{"compound": "Sr2Pd3InSb4", "space_group": "P-4m2", "method": "r2SCAN+rVV10", "electrons per atom (filled shells, Pd 4d)": 9.5, "band centre from the Fermi level (filled shells, Pd 4d) [eV]": -3.24, "electrons per atom (filled shells, In 5s)": 1.1, "band centre from the Fermi level (filled shells, In 5s) [eV]": -6.70, "electrons per atom (filled shells, In 5p)": 2.1, "electrons per atom (filled shells, Sb 5s)": 1.6}
{"compound": "tetragonal LaPd₂AsP", "space_group": "P4/nmm", "method": "DFT-r2SCAN", "electrons per atom (filled shells, La 5d)": 2.1, "band centre from the Fermi level (filled shells, La 5d) [eV]": -2.94, "electrons per atom (filled shells, La 4f)": 0.2, "band centre from the Fermi level (filled shells, La 4f) [eV]": -2.10, "electrons per atom (filled shells, Pd 4d)": 9.2, "band centre from the Fermi level (filled shells, Pd 4d) [eV]": -3.74}
{"compound": "cubic ScRuIrSn", "space_group": "F4̄3m", "method": "DFT-r2SCAN", "electrons per atom (filled shells, Sn 5s)": 1.3, "band centre from the Fermi level (filled shells, Sn 5s) [eV]": -9.24, "electrons per atom (filled shells, Sn 5p)": 2.7, "band centre from the Fermi level (filled shells, Sn 5p) [eV]": -4.69}
{"compound": "tetragonal SrPd₂GaAl", "space_group": "P4/nmm", "method": "DFT-r2SCAN", "electrons per atom (filled shells, Al 3p)": 2.2, "band centre from the Fermi level (filled shells, Al 3p) [eV]": -2.63}